Computed values

HSE12s run on diindium pentatelluride in I4/m, -3% biaxial strain in the (001) plane finished: lowest Γ-point phonon frequency excluding acoustic modes (imaginary reported as negative) = 45.31 cm-1
PET-OMat-S (machine-learned potential) run on CaFe2Si2 in I4/mmm (remark: doubtful: it relaxed to a cell whose proportions differ from the given one's by over 8%) finished: lowest Γ-point phonon frequency excluding acoustic modes (imaginary reported as negative) = 189.7 cm-1
EAM (force field) run on FeSi-type PtAl, +1.6% biaxial strain in the (111) plane finished: lowest Γ-point phonon frequency excluding acoustic modes (imaginary reported as negative) = 42.06 cm-1
r²SCAN+D3(BJ) run on Na2PdH6 in Fm-3m, +3% uniaxial strain along [001] finished: lowest Γ-point phonon frequency excluding acoustic modes (imaginary reported as negative) = 147.0 cm-1, mean electronic dielectric constant ε∞ = 3.362, isotropically averaged refractive index n(λ → ∞) = 1.834, extraordinary minus ordinary refractive index = -0.005
DFT (r2SCAN) run on Al3NP2 in P3m1, -3% biaxial strain in the (0001) plane finished: lowest Γ-point phonon frequency excluding acoustic modes (imaginary reported as negative) = 94.90 cm-1
hybrid DFT (HSE06) run on Ba3MgAg2 in P4/mmm finished: lowest Γ-point phonon frequency excluding acoustic modes (imaginary reported as negative) = 36.70 cm-1
hybrid DFT (HSE06) run on Ta2W3 in R-3m finished: lowest Γ-point phonon frequency excluding acoustic modes (imaginary reported as negative) = 154.2 cm-1
DFT (PBEsol) run on Mn2AuGe in P4/mmm finished: lowest Γ-point phonon frequency excluding acoustic modes (imaginary reported as negative) = 104.7 cm-1
DFT (PBEsol) run on Sr5Se4Te in I4/m finished: lowest Γ-point phonon frequency excluding acoustic modes (imaginary reported as negative) = 62.70 cm-1, mean electronic dielectric constant ε∞ = 5.580, directionally averaged lattice thermal conductivity κL at 300 K = 6.442 W/mK, κL perpendicular to c at 300 K = 6.168 W/mK, c-axis lattice thermal conductivity at 300 K = 6.990 W/mK, average κL at 300 K (isotopically pure) = 6.603 W/mK
DFT (LDA) run on AlInGa2As3Sb in Amm2 finished: lowest Γ-point phonon frequency excluding acoustic modes (imaginary reported as negative) = 25.22 cm-1
PET-MAD-S 1.6 (machine-learned potential) run on Ba2Au in Cmce finished: lowest Γ-point phonon frequency excluding acoustic modes (imaginary reported as negative) = 13.62 cm-1
PET-OMat-S (machine-learned potential) run on Zn4GaGe in Pmmm (remark: doubtful: it relaxed to a cell whose proportions differ from the given one's by over 8%) finished: lowest Γ-point phonon frequency excluding acoustic modes (imaginary reported as negative) = 23.01 cm-1
DFT (r2SCAN) run on Sc2In3Ga3N8 in P3m1 finished: lowest Γ-point phonon frequency excluding acoustic modes (imaginary reported as negative) = 42.66 cm-1, directionally averaged lattice thermal conductivity κL at 300 K = 38.59 W/mK, κL perpendicular to c at 300 K = 50.06 W/mK, c-axis lattice thermal conductivity at 300 K = 15.63 W/mK, average κL at 300 K (isotopically pure) = 39.66 W/mK
DFT (PBEsol) run on AlInGa2S4Se2 in P1 finished: lowest Γ-point phonon frequency excluding acoustic modes (imaginary reported as negative) = 36.78 cm-1
PET-OMat-S (machine-learned potential) run on Mg2Hg2S3Se in P3m1, on the lattice of Mg2Cd2S3Se finished: lowest Γ-point phonon frequency excluding acoustic modes (imaginary reported as negative) = 22.89 cm-1
GFN1-xTB (tight binding) run on cubic spinel zinc gallium oxide finished: lowest Γ-point phonon frequency excluding acoustic modes (imaginary reported as negative) = 69.91 cm-1